{"formula": "GaAlBi2", "sg": "P63mc", "xc": "r2SCAN+D3(BJ)", "V/N [Å3/atom]": 29.9}
{"formula": "TaI3Br", "sg": "C2/m", "xc": "SevenNet-0+D3(BJ) (machine-learned potential)", "lowest zone-centre optic mode frequency (negative when imaginary) [cm⁻¹]": 33.82}
{"formula": "ScGeNO2", "sg": "Imma, no. 74", "case": "lattice parameters set to ScTiNO2 values", "xc": "HSE06", "computed band gap [eV]": 2.00}
{"formula": "Bi2Ir", "sg": "C2/m, no. 12", "xc": "SevenNet-l3i5 (machine-learned potential)", "lowest zone-centre optic mode frequency (negative when imaginary) [cm⁻¹]": 41.12}